First-principles data

Formula & Symmetry & Functional & Cell volume per atom [A^3/atom] \\
\hline
Pt₇PdGe₂ & Cm & MACE-MPA-0 (machine-learned potential) & 16.5 \\